First-principles data

compound	symmetry	case	method	distance between Br and its nearest neighbor O in the +3 charge state [Å]	Br off-site displacement, q = +3 [Å]
HZO	No. 2	Br at the O position, ordered alloy, Wyckoff 2i, site environment 1 Hf + 2 Zr + 1 O, d$_{avg}$ = 2.20 Å	HSE06 hybrid DFT	1.98	1.55